{"formula": "O vacancy with added N near the amorphous HfO2/amorphous InGaZn4O7 interface", "case": "1.0 angstroms inside the HfO2 (amorphous) from interface 1", "xc": "HSE06", "remark": "one site in one model; shallow levels aren't counted; a nearby site is lower; a lower state of another sort isn't counted; includes a wider rearrangement of the stack", "lowest-formation-energy charge state with the Fermi level at the valence band edge of amorphous InGaZn4O7 [e]": 3, "defect charge state with the Fermi level at the conduction band edge of amorphous InGaZn4O7 [e]": -1}
{"formula": "O vacancy with added H near the amorphous Al2O3/amorphous InGaZn4O7 interface", "case": "2.2 angstroms inside the InGaZn4O7 (amorphous) from interface 1", "xc": "TASK", "remark": "one site in one model; shallow levels aren't counted; the passivant doesn't stay bonded at the defect; includes a wider rearrangement of the stack; its depth differs with its charge", "lowest-formation-energy charge state with the Fermi level at the valence band edge of amorphous InGaZn4O7 [e]": 3, "defect charge state with the Fermi level at the conduction band edge of amorphous InGaZn4O7 [e]": 1}